Computed values

KRbO in P4/nmm was studied in PBEsol, where its lowest optical phonon at the zone centre (negative if imaginary) equals -46.84 cm⁻¹. Within r2SCAN, KCO3 in R-3c, No. 167 is found to have a lowest optical phonon at the zone centre (negative if imaginary) of 42.68 cm⁻¹. Within PET-OMat-S (machine-learned potential), NiCuGe3O8 in Cm, No. 8 is found to have a lowest optical phonon at the zone centre (negative if imaginary) of 137.4 cm⁻¹. Ni2RuY3 in P4/mmm, No. 123 was studied in SevenNet-0 (machine-learned potential), where its lowest optical phonon at the zone centre (negative if imaginary) equals 53.93 cm⁻¹. InAgIrMg in F-43m, No. 216 was studied in PBEsol, where its lowest optical phonon at the zone centre (negative if imaginary) equals 96.90 cm⁻¹, its electron-phonon coupling constant λ equals 0.350 and its electrons' mean free path at 300 K equals 13.48 nm. ZrHfFe2Mn2Si4 in C222, No. 21 (+3.6% shear strain between [010] and [001]) was studied in SevenNet-0 (machine-learned potential) (remark: doubtful: it relaxed to a cell whose proportions differ from the given one's by over 8%), where its lowest optical phonon at the zone centre (negative if imaginary) equals 64.75 cm⁻¹. PdTa3 in Pm-3n, No. 223 was studied in HSE06, where its lowest optical phonon at the zone centre (negative if imaginary) equals 69.84 cm⁻¹. Within CAM-B3LYP, ordered Sn0.1Si0.3Ge0.6 in Cm, No. 8 is found to have a lowest optical phonon at the zone centre (negative if imaginary) of 80.04 cm⁻¹. Within Stillinger-Weber (force field), Zn3Hg2Cd3S8 in P3m1, No. 156 is found to have a lowest optical phonon at the zone centre (negative if imaginary) of 26.36 cm⁻¹. Within r²SCAN+D4, CaCsP in P4/nmm, No. 129 is found to have a lowest optical phonon at the zone centre (negative if imaginary) of 50.60 cm⁻¹, a mean electronic relative permittivity of 5.259, a long-wavelength refractive index (mean over directions) of 2.293 and a birefringence (extraordinary less ordinary index) of -0.041. Within MACE-MPA-0 (machine-learned potential), TaMoAu2 in Pmmm is found to have a lowest optical phonon at the zone centre (negative if imaginary) of 72.72 cm⁻¹. Within PBEsol, chalcopyrite AgTlSe2 in I-42d (-2.25% biaxial strain in the (100) plane) is found to have a lowest optical phonon at the zone centre (negative if imaginary) of 22.67 cm⁻¹. Within MACE-MPA-0 (machine-learned potential), Cu2Nb in P6/mmm, No. 191 is found to have a lowest optical phonon at the zone centre (negative if imaginary) of 72.20 cm⁻¹. Within LDA, InMgBr2Cl in P4/mmm, No. 123 (+3% uniaxial strain along [110]) is found to have a lowest optical phonon at the zone centre (negative if imaginary) of -39.57 cm⁻¹. Within HSE06+D3(BJ), LaBr2I in R-3m, No. 166 is found to have a lowest optical phonon at the zone centre (negative if imaginary) of 39.74 cm⁻¹. BaMg2Cu2 in I4/mmm (-0.75% uniaxial strain along [001]) was studied in HSE06, where its lowest optical phonon at the zone centre (negative if imaginary) equals 86.80 cm⁻¹. Within PBEsol, PtBa2Se in P4/mmm, No. 123 is found to have a lowest optical phonon at the zone centre (negative if imaginary) of 39.21 cm⁻¹. Within r2SCAN, Mg2As2S4BrCl in Cm, No. 8 is found to have a lowest optical phonon at the zone centre (negative if imaginary) of 55.16 cm⁻¹, a mean electronic relative permittivity of 6.013 and a long-wavelength refractive index (mean over directions) of 2.452. Within SevenNet-l3i5 (machine-learned potential), GaPt5P in P4/mmm, No. 123 (-1.5% uniaxial strain along [110]) is found to have a lowest optical phonon at the zone centre (negative if imaginary) of 52.69 cm⁻¹. Within r2SCAN, Cu2LuLaO2Te2 in P4mm, No. 99 is found to have a lowest optical phonon at the zone centre (negative if imaginary) of 36.15 cm⁻¹. TiGaSi in Cmcm (at 9 GPa) was studied in PET-OMat-S (machine-learned potential), where its lowest optical phonon at the zone centre (negative if imaginary) equals 113.5 cm⁻¹. Within PBEsol, AlCdSbTe in R3m, No. 160 is found to have a lowest optical phonon at the zone centre (negative if imaginary) of 36.35 cm⁻¹. SnCdLi2Br6 in R3, No. 146 (-0.75% biaxial strain in the (10-10) plane) was studied in PBEsol, where its lowest optical phonon at the zone centre (negative if imaginary) equals 51.64 cm⁻¹. Within PET-OMat-S (machine-learned potential), In2Au2ZrScMg2 in P-4m2, No. 115 is found to have a lowest optical phonon at the zone centre (negative if imaginary) of 24.94 cm⁻¹.